Simulation summary

CsGdMnSe3 [Cmcm, no. 63], neutral vacant selenium site (next to 1 Mn), simulation box of 36 atoms / r²SCAN (remark: not the ground state) / total spin moment per cell: 70 μB / maximum spin magnetic moment on a single atom: 6.795 μB
Al3As3InP [R3m, no. 160], titanium replacing indium, substitution level 1/4 / r2SCAN+D3(BJ)-ATM / total spin moment per cell: 1 μB / maximum spin magnetic moment on a single atom: 0.771 μB
Pb8S3Se3Te2 [Pm], neutral Se vacancy (site 1 of 3), 32-atom cell / HSE06 / total spin moment per cell: 0.000 μB / maximum spin magnetic moment on a single atom: 0.000 μB
1T-platinum disulphide [P-3m1, no. 164], bismuth replacing sulfur, substitution level 1/18 / LDA (remark: doubtful) / total spin moment per cell: 0.234 μB / maximum spin magnetic moment on a single atom: 0.023 μB
AlN (aluminium nitride) [R3m, no. 160], carbon replacing nitrogen (site 2 of 5), substitution level 1/35 / LDA / total spin moment per cell: 1 μB / maximum spin magnetic moment on a single atom: 0.512 μB
BaTiAs2O8 [C2/m], Ge substituting for As, 1 in 8 / LDA / total spin moment per cell: 1.001 μB / maximum spin magnetic moment on a single atom: 0.501 μB
CdS8Zn7 [Pm, no. 6], arsenic replacing sulfur (site 6 of 8), substitution level 1/16 / WC (remark: doubtful) / total spin moment per cell: 0.329 μB / maximum spin magnetic moment on a single atom: 0.071 μB
InS (indium(II) sulfide) [Pnnm, no. 58], iron replacing sulfur, substitution level 1/16 / r²SCAN / total spin moment per cell: 2 μB / maximum spin magnetic moment on a single atom: 2.662 μB
RbSbS2 [P-1], As substituting for S (site 3 of 4), 1 in 16 / r²SCAN / total spin moment per cell: 1 μB / maximum spin magnetic moment on a single atom: 0.450 μB
orthorhombic perovskite strontium zirconium trioxide [Pnma, no. 62], phosphorus replacing oxygen (site 2 of 2), substitution level 1/24 / r²SCAN / total spin moment per cell: 1 μB / maximum spin magnetic moment on a single atom: 0.485 μB
Pt2Se10Sn2V [P-3m1, no. 164], neutral vanadium-on-platinum antisite defect, simulation box of 45 atoms / HSE06+D3(BJ) / total spin moment per cell: 6.348 μB / maximum spin magnetic moment on a single atom: 1.941 μB
Ba2V2O5 [P4/mmm], Ti substituting for V, 1 in 8 / HSE06 (remark: doubtful: the cells may be in different spin or electronic states, so their differences needn't come from the stated change) / total spin moment per cell: 14.13 μB
wurtzite indium monophosphide, niobium replacing indium, substitution level 1/18 / SOGGA (remark: doubtful: the moment doesn't fit the electron count, so bands are partly filled on this k-mesh) / total spin moment per cell: 1.87 μB / maximum spin magnetic moment on a single atom: 1.058 μB
GaB4P5 [Imm2], neutral P vacancy (next to 2 B and 2 Ga), 30-atom cell / LDA (remark: doubtful) / total spin moment per cell: 0.464 μB / maximum spin magnetic moment on a single atom: 0.031 μB
Ba2LaO6Ta [R-3, no. 148], bismuth replacing barium, substitution level 1/6 / mBEEF / total spin moment per cell: 1 μB / maximum spin magnetic moment on a single atom: 0.443 μB
BiN9 [P-1, no. 2], carbon replacing nitrogen (site 1 of 9), substitution level 1/36 / PBEsol+D3(BJ) / total spin moment per cell: 1 μB / maximum spin magnetic moment on a single atom: 0.328 μB
Ni2SiO4 (dinickel orthosilicate) [Fd-3m, no. 227], zirconium replacing nickel, substitution level 1/16 / PBEsol+SOC / total spin moment per cell: 27.96 μB / maximum spin magnetic moment on a single atom: 1.534 μB / highest atom-resolved orbital moment mL in absolute value: 0.156 μB
ilmenite CdSnO3 [R-3], Er substituting for Cd, 1 in 8 / PBEsol (remark: doubtful) / total spin moment per cell: 2.643 μB / maximum spin magnetic moment on a single atom: 2.646 μB
Al6As6GaSb [Cm, no. 8], neutral aluminum-on-arsenic antisite defect (site 2 of 6), simulation box of 42 atoms / r²SCAN / total spin moment per cell: 2 μB / maximum spin magnetic moment on a single atom: 0.335 μB
6R-tantalum(IV) selenide [R3m, no. 160], manganese replacing tantalum (site 2 of 2), substitution level 1/8 / HSE06 / total spin moment per cell: 3.528 μB / maximum spin magnetic moment on a single atom: 4.012 μB
CaV2O5 [P21/m], Cl substituting for O (next to 3 V), 1 in 20 / PBEsol (remark: doubtful: it relaxed to a cell whose proportions differ from the given one's by over 8%) / total spin moment per cell: 1 μB / maximum spin magnetic moment on a single atom: 0.864 μB
SrAgCrSe3 [P21/m], Br substituting for Se (next to 3 Ag and 1 Cr), 16.7% Br / TASK / total spin moment per cell: 7 μB / maximum spin magnetic moment on a single atom: 3.791 μB
Al4In3N8Sc [C2, no. 5], carbon replacing nitrogen (site 1 of 4), substitution level 1/16 / PBEsol / total spin moment per cell: 1 μB / maximum spin magnetic moment on a single atom: 0.345 μB
PoI4 (polonium(IV) iodide) [P-1, no. 2], sulfur replacing iodine (2-fold site), substitution level 1/24 / rVV10 / total spin moment per cell: 0.999 μB / maximum spin magnetic moment on a single atom: 0.370 μB
C4Hf2SiZr [P3m1, no. 156], boron replacing silicon, substitution level 1/4 / r²SCAN / total spin moment per cell: 1 μB / maximum spin magnetic moment on a single atom: 0.348 μB
CsGaBr4 (cesium tetrabromogallate) [Pnma, no. 62], neutral vacant gallium site, simulation box of 24 atoms / LDA / total spin moment per cell: 1 μB / maximum spin magnetic moment on a single atom: 0.495 μB
beta-trigermanium tetranitride [P63/m, no. 176], nickel replacing germanium, substitution level 1/18 / r²SCAN / total spin moment per cell: 4 μB / maximum spin magnetic moment on a single atom: 1.851 μB
rutile-type silicon(IV) oxide, hydrogen replacing oxygen, 6.25% H doping / PBEsol / total spin moment per cell: 1 μB / maximum spin magnetic moment on a single atom: 0.192 μB
Ga3AlN2P2 [Amm2], Hg substituting for Al, 1 in 4 / SCAN+rVV10 (remark: doubtful) / total spin moment per cell: 0.154 μB / maximum spin magnetic moment on a single atom: 0.021 μB
K2O3SW [P-1, no. 2], tantalum replacing tungsten, substitution level 1/4 / PBEsol / total spin moment per cell: 1 μB / maximum spin magnetic moment on a single atom: 0.388 μB
Ba4O10Ti3 [Fmm2, no. 42], vanadium replacing titanium (site 1 of 2), substitution level 1/6 / Hartree-Fock / total spin moment per cell: 1 μB / maximum spin magnetic moment on a single atom: 0.904 μB
CuF5Hg [P-1, no. 2], neutral vacant mercury site, simulation box of 28 atoms / PBEsol / total spin moment per cell: 0.000 μB / maximum spin magnetic moment on a single atom: 0.759 μB